Calculated properties

Mg2Hf2SbAs (Cmcm) / r2SCAN / volumetric mass density 7.733 g/cm³ / mean distance to the closest neighbouring atom 2.821 Å / a 5.991 Å / b lattice parameter 14.43 Å / lattice parameter c 5.986 Å / average distance from Sb to its 9 nearest neighbors 2.980 Å
RbSc5Te2Se6 (Cm) / r2SCAN / volumetric mass density 4.437 g/cm³ / mean distance to the closest neighbouring atom 2.770 Å / a 20.56 Å / b lattice parameter 3.975 Å / lattice parameter c 9.819 Å / lattice angle β of the conventional cell 104.3 deg
Co2Pd3Si10 (Immm) / r2SCAN / volumetric mass density 5.524 g/cm³ / mean distance to the closest neighbouring atom 2.346 Å / a 3.885 Å / b lattice parameter 5.613 Å / lattice parameter c 19.79 Å / average distance from Pd to its 8 nearest neighbors 2.476 Å
Ta6NbWC4N4 (Fmm2) / r2SCAN / volumetric mass density 13.85 g/cm³ / mean distance to the closest neighbouring atom 2.219 Å / a 5.743 Å / b lattice parameter 5.952 Å / lattice parameter c 20.58 Å / average distance from Nb to its 6 nearest neighbors 2.242 Å